Calculated properties

| Formula | Case | Theory | Remark | Hf Bader charge [e] | Total ligand charge by Bader partitioning [e] | Outward displacement of the Hf atom [Å] | Bond length from the Hf atom to its nearest bonded surface atom [Å] | Number of surface atoms still bonded to the Hf atom |
|---|---|---|---|---|---|---|---|---|
| fluorinated monoclinic HfO₂(-111) surface at a F coverage of 18.3 nm⁻² | top Hf atom (originally bonded to already come out onto the surface, 6.3 Å from its site, and has 6 F) carrying 1 dmae (the surface has 1 F fewer; dmae = 2-dimethylaminoethoxide), reconstructed surface, 1.31 nm² cell | r2SCAN+rVV10 | the surface has many rebuilt forms, and lower ones may exist; the surface is metastable, as it has a lower form | 2.77 | -0.48 | -1.17 | 2.08 | 3 |